First-principles data

Within r²SCAN molecular dynamics, the recoil ejection of F from the surface of fluorinated monoclinic HfO2(-111), with 18.3 F per nm² (kick along the outward normal to the F atom, which has 1 F-Hf bond to the surface and is outermost, 1.31 nm² cell at 0 K) (remark: not checked against measurements) is found to have a threshold recoil energy E_th of 7.59 eV and a recoil threshold in units of the frozen-atom removal energy of 1.06. Within r²SCAN molecular dynamics, the recoil ejection of Si from the surface of bare NiSi(010), in the setting Pnma, whose b is the shortest axis (kick along the outward normal to the Si atom, which has 4 Si-Ni and 1 Si-Si bonds to the surface and lies 0.01 Å below the highest atom, 1.13 nm² cell at 0 K) (remark: not checked against measurements; a weaker kick sends it skimming sideways, and might free it in the end) is found to have a threshold recoil energy E_th of 7.02 eV and a recoil threshold in units of the frozen-atom removal energy of 1.14.